formula & symmetry & case & functional & result \\
\hline
Ti₃TaAl₄ & C2/m & - & HISS & V/N 16.1 A^3/atom \\
RbNa₂SbSeS₃ & Cm & on the lattice of CsNa2SbSeS3 & r2SCAN meta-GGA & total (electronic + ionic) dielectric constant 7.5 \\